{"formula": "an adatom of H on free-standing monolayer MoS2 (2H) under 2% biaxial compression", "xc": "HSE06", "highest thermodynamically stable charge state [e]": 1, "minimum stable defect charge q_min [e]": -1}
{"formula": "c-Si", "case": "Al on a lattice site", "xc": "r2SCAN with HSE06 band edges", "remark": "this method missed its lab check", "maximum stable charge state, q_max [e]": 0.00, "lowest stable charge state q [e]": -1}
{"formula": "monoclinic WO₃", "sg": "P2₁/c", "case": "As dopant on an O site, 4e site, 2-fold W coordination, ⟨d⟩ = 1.91 Å", "xc": "r2SCAN with HSE06 band edges", "remark": "a lower state may be missing; a further charge may be stable; this method missed its lab check", "maximum stable charge state, q_max [e]": 5, "lowest stable charge state q [e]": 4}
{"formula": "cubic ZnTe", "sg": "F4̄3m", "case": "As dopant on a Zn site", "xc": "HSE06", "remark": "a further charge may be stable", "maximum stable charge state, q_max [e]": 1}